Simulation summary

Formula & Symmetry & System & Functional & Result \\
\hline
CdTaN2 & I41/amd & - & HSE06 & density of states within about 0.2 eV of the Fermi level 0.294 states/eV per atom \\
Ti-Cr compound Ti$_5$Cr & P4/mmm & - & PBEsol & density of states within about 0.2 eV of the Fermi level 1.725 states/eV per atom; shear modulus (Hill average) 28.94 GPa; Young's modulus (Hill average) 80.62 GPa; elastic constant C11 203.0 GPa; elastic constant C12 87.54 GPa; elastic constant C13 102.5 GPa \\
Ge$_3$S$_2$Se$_3$Te & P3m1 & - & HSE12s+SOC & density of states within about 0.2 eV of the Fermi level 0.244 states/eV per atom \\
Zr-Pd-Au compound ZrPd$_3$Au$_2$ & Cmmm & +2% biaxial strain in the (001) plane, other dimensions held & OFR2 & density of states within about 0.2 eV of the Fermi level 0.346 states/eV per atom; energy relative to the unstrained cell 14.25 meV/atom; mean in-plane stress, positive in tension 6.804 GPa \\
W-Ru-Ir-Rh compound WRuIrRh & Pmmm & - & WC & density of states within about 0.2 eV of the Fermi level 0.491 states/eV per atom; mean Fermi velocity 5.478 10⁵ m/s \\
Ag5H3F2 & C2/m & - & r²SCAN+SOC & density of states within about 0.2 eV of the Fermi level 0.093 states/eV per atom \\
lithium silver germanide (LiAg$_2$Ge) & Fm$\bar{3}$m & - & r²SCAN+rVV10 & density of states within about 0.2 eV of the Fermi level 0.234 states/eV per atom; mean Fermi velocity 10.99 10⁵ m/s; Drude plasma energy (mean over directions) 6.836 eV; resistivity times mean free path, ρλ (mean over directions) 11.62 10⁻¹⁶ Ω m² \\
InYO2 & P63/mmc & on the lattice of InBiO2 & LDA & density of states within about 0.2 eV of the Fermi level 0.189 states/eV per atom \\